Simulation summary

r2SCAN run on strontium orthostannate(001) (P4_2/ncm), terminated by 2 O over 2 Sr finished: position of filled surface states above the valence band edge = 0.19 eV, directionally averaged tensile surface stress = 0.9 N/m
r2SCAN+rVV10 with HSE06 band edges run on lithium tetraamidoaluminate (P2_1/c), vacant lithium site (remark: further charges may be stable) finished: unpaired electron count at charge 0 = 1, unpaired electron count at charge -1 = 0.00
r2SCAN run on Y3Mg3PdGa2(10-10) (P-62m), terminated by Y over Ga finished: directionally averaged tensile surface stress = 0.4 N/m
HSE06 on a learned potential's paths run on Cu2InGaS4 (I-4), copper diffusing interstitially, ion charge: 1, path: the easiest finished: migration energy ΔEm = 0.11 eV